| Formula | Functional | Remark | Result |
|---|---|---|---|
| amorphous Sb29Ge6Te45Se20 | r2SCAN+rVV10 | a learned potential made the glass | density 5.556 g/cm³; Young's modulus 18.8 GPa; mean coordination 2.58; mean bond length 2.763 Å; formation energy -0.0463 eV/atom |
| amorphous Hf78Ba22 oxide | r²SCAN | a learned potential made the glass | static dielectric constant 17.1 |
| melt-quenched amorphous 38.5ZnO·37.3SnO2·18In2O3·6.2Ga2O3 | r2SCAN with HSE06's shift | a learned potential made the glass | refractive index at 633 nm 2.089 |
| amorphous Ni70Ta19Cu11 | r²SCAN | a learned potential made the glass | density 11.41 g/cm³; mean coordination 12.2; mean bond length 2.562 Å; formation energy -0.0756 eV/atom |
| melt-quenched amorphous Sb7Se37S56 | r2SCAN+rVV10 | a learned potential made the glass | density 3.179 g/cm³; Young's modulus 10.9 GPa; mean bond length 2.261 Å; formation energy 0.0656 eV/atom |
| melt-quenched amorphous Si0.66Al0.34O1.052N0.518 | r2SCAN+rVV10 | a learned potential made the glass | density 2.813 g/cm³; Young's modulus 141 GPa; mean coordination of the cations 4.07; mean bond length 1.727 Å; formation energy -2.32 eV/atom |
| melt-quenched amorphous Ge20Te52S28 | r2SCAN+rVV10 | a learned potential made the glass | density 4.608 g/cm³; Young's modulus 19.3 GPa; mean coordination 2.47; mean bond length 2.515 Å; formation energy -0.0630 eV/atom |
| melt-quenched amorphous 78ZrO2·22Y2O3 | r2SCAN with HSE06's shift | a learned potential made the glass | calculated Tauc gap 5.15 eV; refractive index at 633 nm 2.146 |